## BaAg2InSn [Imm2]
r²SCAN results
volume-normalised absorption cross-section of a small spherical particle in water over 400–700 nm: 17 μm²/μm³
volume-normalised absorption cross-section of a small spherical particle in water over 700–1350 nm: 6.3 μm²/μm³

## Sr4Pd3P [Pmm2]
r²SCAN results
E_f: -0.77 eV/atom

## C12H15N3S2 [Cc]
r²SCAN+rVV10 results
splitting of the top two valence bands: 0.00 eV

## Na3Y3NpTe8 [R-3m], 237Np Mössbauer resonance
r²SCAN+rVV10 results
isomeric shift of Np referred to NpAl2: 8 mm/s

## ferric titanate [C2/c]
r²SCAN+U shifted to the HSE06 gap results
RI (long-wavelength limit): 2.35
clamped-ion dielectric permittivity ε(∞): 5.53
refractive index at 589 nm: 2.48
long-wavelength Δn: 0.108
optical anisotropy Δn (589 nm): 0.113
Abbe coefficient: 13
experiment: Fe2TiO5 (pseudobrookite, Cmcm): refractive index 2.39 (at 589 nm)

## CrTa2S6 [C2/m]
r²SCAN+rVV10 results
theoretical band gap E_g: 0.13 eV

## BaGeS2 [P21/c]
HSE06 results
theoretical smallest valence-to-conduction band separation at the same k-point: 2.61 eV
theoretical energy gap including spin-orbit interaction: 2.60 eV

## Y2Co2In3 [C2/m]
r²SCAN results
volume per atom: 21.1 Å³/atom

## Rh2ZrIn [I4/mmm]
r²SCAN results
number of electrons in occupied 4d states per Rh atom: 8.4
occupied Rh 4d band center relative to the Fermi level: -2.84 eV
number of electrons in occupied 4d states per Zr atom: 2.9
occupied Zr 4d band center relative to the Fermi level: -3.06 eV
number of electrons in occupied 5s states per In atom: 1.1
occupied In 5s band center relative to the Fermi level: -6.73 eV

## RbCu2(CN)3·H2O [P21/c]
r²SCAN+rVV10 results
E_above_hull: 213 meV atom⁻¹
cohesive energy: 4.78 eV/atom
mass density: 2.92 g/cm3

## CoIrPd [Pmmn]
r²SCAN results
ε_1 at 633 nm: -18
imaginary part of the dielectric function at 633 nm: 34

## Ni3P-type Ta3Ge
r²SCAN results
16 component of the elastic stiffness tensor in Voigt notation: 13.0 GPa